When the mean spectrum of 8 random O atoms in amorphous form of InGaZnO<sub>4</sub> (melt-quench model no. 8, without defects, 1 eV smearing, energy calibration from the experimental ZnO peak position) is calculated with r²SCAN with a full core hole (remark: such values missed their lab check; a learned potential made the glass), the O K-edge XANES onset energy at σ = 0.25 Mb is 532.17 eV, the center of mass of the O K-edge XAS spectrum between 528 and 548 eV is 538.72 eV and the O K-edge NEXAFS peak energy (sole peak) is 534.5 eV. We ran LAK with a full core hole on r²SCAN geometries on an O atom (neighbours Ga at 1.82 Å (which has 4 O), Zn at 2.01 Å (4 O), In at 2.08 Å (4 O); 2.77 Å from the defect) at an O vacancy (charge +2; the missing O was bonded to 1 Ga and 3 Zn; nearest metals Ga at 2.1 Å, Zn at 2.2 Å, Zn at 2.3 Å, Zn at 2.7 Å and Zn at 3.2 Å) in amorphous phase of In-Ga-Zn-O with 2:1:2 cation stoichiometry (broadened by 1 eV, energy scale aligned to the experimental peak of ZnO) (remark: such values missed their lab check; a learned potential made the glass; includes a lasting rearrangement of the glass) and found that its O K-edge XANES onset energy at σ = 0.25 Mb is 531.39 eV, its center of mass of the O K-edge XAS spectrum between 528 and 548 eV is 538.48 eV, its X-ray absorption peak energy E<sub>p</sub> (O K edge, 1st of 3 peaks) is 533.1 eV, its photon energy of O K-edge absorption peak 2 of 3 is 536.6 eV and its position of the 3rd of 3 oxygen K-edge X-ray absorption peaks is 543.6 eV.